First-principles data

ZrCoIrGa (F-43m); r2SCAN+SOC; orbital moments (spins along a, Co) 0.036 μB; orbital moments (spins along a, Ir) 0.026 μB; orbital moments (spins along b, Co) 0.037 μB; orbital moments (spins along b, Ir) 0.011 μB